Simulation summary

With r²SCAN, we obtain for As4 Cd1 Mg1 [F222] (superlattice period 1 + 1) an energy of formation of -0.3 eV per atom.
Calculations on Ca1 Ga4 Pt2 Sr1 [Amm2] with PET-OMat-S (machine-learned potential) yield a shear modulus (Hill average) of 27.90 GPa, a Young's modulus (Hill average) of 72.97 GPa, a Poisson's ratio (Hill average) of 0.308, a longitudinal speed of sound in a polycrystal of 3.565 km/s, a transverse speed of sound in a polycrystal of 1.879 km/s and an elastic Debye temperature of 227.0 K.
With MS0, we obtain for Al2 Ga1 N4 Sc1 [P4mm] (under 2 GPa pressure) a volume of 9 Å³ per atom.
With PBEsol, we obtain for Ag1 Al1 Ti1 [P63/mmc] a volume of 16 Å³ per atom.
With PET-OMAD-S (machine-learned potential), we obtain for S2 Se2 Sn1 Ti1 [Imm2] a lowest optical phonon at the zone centre (negative if imaginary) of 33.85 cm⁻¹.
Calculations on B1 MgO (uniaxially strained by +1% along [001]) with r²SCAN yield an energy relative to the unstrained cell of 0.697 meV/atom and a uniaxial stress, positive in tension of 2.600 GPa.
With HSE06, we obtain for Ga1 Ni2 Zn1 [Fm-3m] a lowest optical phonon at the zone centre (negative if imaginary) of 162.4 cm⁻¹.
Calculations on InAl2NAs2 [Cm] (at 4 GPa) with r²SCAN+SOC yield a density of states within about 0.2 eV of the Fermi level of 0.041 states/eV per atom.
In the lab, unstrained MgSe (zinc blende, F-43m) shows a band gap of 4.05 eV (300 K). With r²SCAN, we obtain for zinc-blende MgSe [F-43m] (+3.6% shear deformation between [001] and [110]) a computed smallest direct gap of 3.211 eV.
Calculations on Co1 Cr1 Pt2 [P4/mmm] with HSE06 (remark: doubtful: the cell isn't fully relaxed; without LO-TO splitting) yield a top optical phonon of 252 cm⁻¹.
With optB88-vdW, we obtain for Cl6 Ga1 In2 Na1 [R-3] an energy of formation of -1.6 eV per atom.
With HSE06, we obtain for HgGeS [P3m1] (+2.4% biaxial strain in the (0001) plane) a computed band gap of 0.8 eV.